1. Re2MoN2 (space group R-3m): vdW-DF-cx volume 11 Å³ per atom
2. L12 TiAl3 (space group Pm-3m): r2SCAN, from the Fermi surface mean plasma frequency 6.05 eV
3. ScYTe2Se2 (space group P21/c), temperature: 300: Boltzmann equation in r2SCAN mean lattice thermal conductivity at 300 K by the Boltzmann equation in r2SCAN 1.03 W/(m K), lattice thermal conductivity in its worst direction at 300 K by the Boltzmann equation in r2SCAN 0.71 W/(m K), ratio of the best direction's lattice thermal conductivity to the worst's at 300 K by the Boltzmann equation in r2SCAN 1.88, mean width of the phonons, as a share of their frequency, at 300 K by the Boltzmann equation in r2SCAN 3.22 %, share of the lattice thermal conductivity that is tunnelling between modes at 300 K by the Boltzmann equation in r2SCAN 19.18 %
4. PaTlO3 (space group Pm-3m): r2SCANh electronic permittivity 5.23, lowest optical vibration at Γ 53 cm⁻¹, highest vibration at Γ, with the longitudinal shift 650 cm⁻¹